Computed values

(100) orthorhombic bismuth fluoride surface [Pnma], film thickness 6.5 Å by HSE06 → calculated band gap 6.3 eV
Ra2GeO4 [I4/mmm], (001) surface, 13.3 Å film by r2SCAN → ionization energy 2.8 eV
cubic ReRbKBr6 [F-43m] by PET-OMat-S (machine-learned potential) (remark: not the ground state) → bulk modulus 9 GPa
monoclinic SnIn3Cu8 [Cm], neutral interstitial N (N_i), 36-atom cell, chemical potentials of the pure elements by BEEF-vdW (remark: doubtful: it includes the strain energy of another functional's geometry) → formation energy 3.0 eV
orthorhombic Ni3La4Sb8 [Fmm2], neutral vacant Sb site (Va_Sb) (site 2 of 3), 30-atom cell, chemical potentials of the pure elements by r2SCAN+rVV10 → formation energy 1.3 eV
tetragonal SnPt9Zr2 [P4/mmm], neutral antisite Sn on the Pt sublattice (Sn_Pt) (site 2 of 4), 24-atom host supercell by HSE06 → density of states within about 0.4 eV of the Fermi level 0.391 states/eV per atom
CoPdO2 delafossite, Rh substituting for Pd (Rh_Pd), 14.3% Rh substitution by LDA → density of states within about 0.4 eV of the Fermi level 0.439 states/eV per atom
monoclinic Sn2Mg [C2/m] by PBEsol → calculated band gap 0.0 eV
Ag2ZnBr4 [P-42m] by PBEsol → elastic constant C33 21.76 GPa, elastic constant C44 9.62 GPa, highest zone-centre vibration of the computed cell 212.9 cm⁻¹, Poisson's ratio (Hill average) 0.362, longitudinal speed of sound in a polycrystal 2.172 km/s, transverse speed of sound in a polycrystal 1.011 km/s
orthorhombic SnGa4Zn3Ca2 [C222], In substituting for Zn (In_Zn) (8-fold site), 1 out of 9 by BEEF-vdW → density of states within about 0.4 eV of the Fermi level 0.270 states/eV per atom
rhombohedral Ga2Fe3 [R-3m] by PBEsol → formation energy -0.1 eV/atom
triclinic Tl4C2Se5S [P1] by LAK (remark: doubtful: it includes the strain energy of another functional's geometry) → formation energy -0.1 eV/atom
VNb4C5, slab cut parallel to the (110) plane, ~9 Å slab cut parallel to {321} of the cubic parent structure, with Cr occupying the outermost Nb sites by PBEsol → mean distance to the nearest neighbour 2.020 Å, height between the outermost atoms 7.816 Å, distance from a replaced site to the nearest atom of the rest of the film 1.852 Å
Ag12Zn3Ga [P4/mmm], neutral Zn-on-Ag antisite (site 3 of 5), 32-atom cell by r2SCAN → density of states within about 0.4 eV of the Fermi level 0.286 states/eV per atom
rhombohedral Mo2BaK2O8 [R-3m], neutral antisite Ba on the K sublattice (Ba_K), 26-atom cell, chemical potentials of the pure elements by r2SCAN → formation energy -0.9 eV
2H-WSe2 [P63/mmc], Lu substituting for W, 1 in 8 by rVV10 (remark: doubtful) → substitution energy -0.2 eV